r2SCAN0 predicts that AlIn3O6 (No. 148) has a theoretical smallest direct gap of 4.458 eV.